Simulation summary

When LiLu2TaO6 in P21/c is calculated with DFT (PBEsol), the volume is 11 Å³ per atom.